DFT (LDA) run on rosiaite-type lead metaantimonate finished: lowest zone-center optical phonon frequency (negative if imaginary) = 83.70 cm-1